Calculated properties

Crystal & Functional & Remark & Intra-adsorbate Ta–N bond length [Å] \\
\hline
Ta(CH$_3$)$_3$(NH$_2$)Cl$_2$/ε-TaN(10$\bar{1}$1) (N-terminated surface) & rev-vdW-DF2 & a bond is so stretched that an adsorbate may be little more than its pieces; a pose with a barely broken bond is lower; some starts fell apart, so it may be short-lived & 2.40 \\